First-principles data

crystal; space group; system; method; remark; result; experiment
BaFe2PbO6 (barium iron lead oxide); P4/mmm; F_O (6-fold site), 16.7% F substitution; DFT-PBE; -; "D(E) averaged from about 0.4 eV below to about 0.4 eV above EF 0.309 states/eV per atom; spin polarisation near the Fermi level -31.63 %; M_tot per cell 6.914 Bohr magnetons; largest local magnetic moment (spin contribution) 2.828 Bohr magnetons"; -
ordered Ge0.25Si0.75; R-3; -; DFT-PBEsol; -; D(E) averaged from about 0.4 eV below to about 0.4 eV above EF 0.139 states/eV per atom; -
MnP-type FeP; Pnma; +4.5% biaxial strain in the (001) plane; r²SCAN+rVV10; -; "D(E) averaged from about 0.4 eV below to about 0.4 eV above EF 0.193 states/eV per atom; largest local magnetic moment (spin contribution) 1.289 Bohr magnetons"; unstrained FeP (Pnma): ordered moment = 0.46 μB (for Fe, 4.2 K, Fe I site)
D022-TiGa3; I4/mmm; -; DFT-PBEsol; -; D(E) averaged from about 0.4 eV below to about 0.4 eV above EF 0.376 states/eV per atom; -
MnP-type WP; Pnma; neutral W vacancy, 32-atom cell; DFT (r2SCAN); -; D(E) averaged from about 0.4 eV below to about 0.4 eV above EF 0.436 states/eV per atom; -
PdTaNbS6 (palladium tantalum niobium sulfide); Cm; -; DFT-PBE; -; D(E) averaged from about 0.4 eV below to about 0.4 eV above EF 0.144 states/eV per atom; -
NbSi3C4; P3m1; P substituting for C (site 2 of 4), 1 in 16; BLYP; -; D(E) averaged from about 0.4 eV below to about 0.4 eV above EF 0.276 states/eV per atom; -
NiAs-type CrSb; P63/mmc; -; DFT-PBEsol; -; "D(E) averaged from about 0.4 eV below to about 0.4 eV above EF 0.586 states/eV per atom; spin polarisation near the Fermi level 34.46 %; largest local magnetic moment (spin contribution) 2.893 Bohr magnetons"; ordered moment = 2.7 μB (B8_1 (NiAs type), for Cr, given as 2S, below Neel point, neutron diffraction)
MgSnAs2 (magnesium tin arsenide); R3m; -; DFT-PBE; doubtful; D(E) averaged from about 0.4 eV below to about 0.4 eV above EF 0.113 states/eV per atom; -
bcc W; -; -; DFT-PBE; -; D(E) averaged from about 0.4 eV below to about 0.4 eV above EF 0.475 states/eV per atom; -
Hf3NbO8 (hafnium niobium oxide); Pmm2; -; DFT-PBEsol; doubtful; D(E) averaged from about 0.4 eV below to about 0.4 eV above EF 0.309 states/eV per atom; -
orthorhombic TiNiSi; -; -; DFT-PBE; -; D(E) averaged from about 0.4 eV below to about 0.4 eV above EF 0.561 states/eV per atom; -
TaSn2S3Se3; -; As_S (site 1 of 3) in a sheet, substituted fraction x = 1/9; DFT-PBE; -; D(E) averaged from about 0.4 eV below to about 0.4 eV above EF 0.188 states/eV per atom; -
tetragonal WSi2; -; Ta_W, -3.6% biaxial strain in the (001) plane, 1/9 doping; DFT-PBEsol; -; D(E) averaged from about 0.4 eV below to about 0.4 eV above EF 0.185 states/eV per atom; -
CdI2-type FeBr2; -; Ag_Fe, 25% Ag substitution; rev-vdW-DF2; -; "D(E) averaged from about 0.4 eV below to about 0.4 eV above EF 0.854 states/eV per atom; spin polarisation near the Fermi level -74.75 %; M_tot per cell 13 Bohr magnetons; largest local magnetic moment (spin contribution) 3.563 Bohr magnetons"; -
Hf2CN; P4/mmm; -; DFT (r2SCAN); -; D(E) averaged from about 0.4 eV below to about 0.4 eV above EF 0.198 states/eV per atom; -